DFT results

- ordered AlAs0.4Sb0.6 (R-3m, No. 166), (11-20) in-plane biaxial strain of -1%: HSE06 hybrid DFT volume 20.9 Å³/atom
- C1 N2 Ti6 Zr3 (C2/m, No. 12), (001) in-plane biaxial strain of +0.8%: GGA-PBEsol volume 15.1 Å³/atom